Calculated properties

At the scalar-relativistic r²SCAN level, the isolated neutral F–Rb diatomic system (lowest electronic state found, interaction energy divided by the bare nuclear Coulomb repulsion) (remark: not checked against measurements) shows a screening function (1.6 Å apart) of -7.68e-05 and a screening function (1.8 Å apart) of -0.00126.